Computed values

Calculations on C on Si's site next to Ge on Si's site in alpha-quartz SiO2 (P3221) (charge -1, spin 1/2, about C1 symmetry, nucleus: O with 1 Si at 1.60 Å and 1 Ge at 1.90 Å, 1.9 Å from the atom with the most spin) with PBEsol on HSE06 geometries (remark: this charge is never the stable one) yield a Fermi contact hyperfine coupling a<sub>iso</sub> of ¹⁷O of -106 MHz, an axial component of the ¹⁷O hyperfine tensor, (A∥ − A<sub>iso</sub>)/2 of -28.7 MHz and a spin density integrated over the atom's Voronoi cell of 0.180 electrons. Calculations on the point defect Al<sub>Hf</sub> in ferroelectric orthorhombic hafnium(IV) oxide (charge 0, spin 1/2, about C1 symmetry, nucleus: O with 1 Al at 1.98 Å and 2 Hf at 2.04 to 2.15 Å, 2.45 Å from the atom with the most spin) with HSE06 (remark: a lower, rearranged state exists; the electron may be partly the host's own) yield a Fermi contact hyperfine coupling a<sub>iso</sub> of ¹⁷O of -20.3 MHz, an axial component of the ¹⁷O hyperfine tensor, (A∥ − A<sub>iso</sub>)/2 of -17.9 MHz, an electric quadrupole interaction constant eQV_zz/h of O-17 of -1.46 MHz, a η of 0.50, a spin density integrated over the atom's Voronoi cell of 0.103 electrons and a s contribution to the site's PAW-sphere spin magnetisation of 0.003 electrons.